PBEsol on HSE06 geometries gives the (P_{N}–V_{N}) defect complex in wurtzite GaN (charge 0, spin 1/2, about Cs symmetry, nucleus: Ga with 4 N at 1.93 to 1.94 Å, 6.19 Å from the atom with the most spin) a quadrupole coupling eQVzz/h of ⁶⁹Ga of 3.40 MHz and a net spin on the atom (in its Voronoi cell) of 0.011 electrons.

DD-PBE0 on HSE06 geometries gives the V_{Ga} defect in beta-Ga2O3 in C2/m (charge -1, spin 1, on the Ga site with 4 O at a mean 1.84 Å, about C2h symmetry, nucleus: Ga with 6 O at 1.93 to 2.10 Å, 3.47 Å from the atom with the most spin, mean of 2 alike) a quadrupole coupling eQVzz/h of ⁶⁹Ga of 12.8 MHz and a net spin on the atom (in its Voronoi cell) of -0.001 electrons.